compound & symmetry & system & theory & remark & highest zone-center phonon frequency [cm-1] \\
\hline
ScTaInAs & Pmmn & - & PET-OMAD-S (machine-learned potential) & without LO-TO splitting & 291 \\
Ca$_{2}$AuAs & Fm$\bar{3}$m & (110) in-plane biaxial strain of +3% & CHGNet 0.3.0 (machine-learned potential) & without LO-TO splitting & 147 \\